Computed values

With SevenNet-l3i5+D3(BJ) (machine-learned potential), we obtain for LuSi2NbO8 [I-4m2, no. 119] a bulk modulus of 225 GPa.
Calculations on Cr4GeS8 [F-43m] with PET-OMat-S (machine-learned potential) yield a bulk modulus of 85 GPa.
Calculations on cubic dicalcium silicide with r2SCAN+D3(BJ) yield a bulk modulus of 41 GPa.
With PBE, we obtain for TaVC2 [P4/mmm] a bulk modulus of 308 GPa.
Calculations on anti-Ruddlesden–Popper Ca4As2O with PET-OMAD-S (machine-learned potential) yield a bulk modulus of 59 GPa.
Calculations on L12 PdNi3 [Pm-3m, no. 221] with PBE yield a bulk modulus of 185 GPa.
With LDA, we obtain for rhombohedral graphite (carbon) (started as R-3m (form 1)) a bulk modulus of 173 GPa. Measurements on C (diamond, Fd-3m) find a bulk modulus of 443 GPa.
With PBE+D3(BJ), we obtain for Sb2TeSe [P3m1] a bulk modulus of 44 GPa.
With PET-MAD-S 1.6 (machine-learned potential), we obtain for ScTiIr4 [F-43m, no. 216] a bulk modulus of 242 GPa.
With PET-MAD-S 1.6+D3(BJ) (machine-learned potential), we obtain for Sb2SSeI2 [Pmn2_1, no. 31] a bulk modulus of 21 GPa.
With PET-OMat-S (machine-learned potential), we obtain for HgZn7SeTe7 [Pm] a bulk modulus of 42 GPa.
With PBE, we obtain for Sr2ZrRuO6 [P4/mmm, no. 123] a bulk modulus of 158 GPa.
Calculations on PtPdNi2Ge4 [Pm, no. 6] with MACE-MPA-0 (machine-learned potential) yield a bulk modulus of 124 GPa.
With PET-OMat-S (machine-learned potential), we obtain for Ti3V2C2N3 [R3m, no. 160] a bulk modulus of 267 GPa.
With PET-OMat-S (machine-learned potential), we obtain for Ag12Sn3Sb [Pmm2, no. 25] a bulk modulus of 74 GPa.
Calculations on PbTiO3 [Pm-3m] (on the lattice of PbZrO3) with PET-OMat-S (machine-learned potential) yield a bulk modulus of 80 GPa. Measurements on unstrained PbTiO3 (tetragonal perovskite, P4mm) find a bulk modulus of 85.7 GPa (X-ray diffraction).
With r2SCAN+rVV10, we obtain for 2H-tungsten disulfide [P6_3/mmc, no. 194] a bulk modulus of 60 GPa. In experiments on WS2 (P63/mmc), the bulk modulus is 61 GPa.
Calculations on In2GaAlSe6 [P-6m2, no. 187] with SevenNet-0 (machine-learned potential) yield a bulk modulus of 54 GPa.
Calculations on CdZnS2 [P3m1, no. 156] with PBEsol yield a bulk modulus of 68 GPa.
With PET-OMat-S (machine-learned potential), we obtain for wurtzite boron phosphide a bulk modulus of 157 GPa. Experiment gives BP (F-43m) a bulk modulus of 173 GPa.
With MACE-MPA-0 (machine-learned potential), we obtain for Pd2Co3 [R-3m, no. 166] a bulk modulus of 181 GPa.
Calculations on Ni (nickel) with PBEsol yield a bulk modulus of 232 GPa. Measurements on it find a bulk modulus of 176 GPa (fcc, polycrystal).
Calculations on ScInSi2O7 [C2, no. 5] with PBE yield a bulk modulus of 153 GPa.
With MACE-MPA-0 (machine-learned potential), we obtain for LaFeAl2O6 [P4/mmm] a bulk modulus of 180 GPa.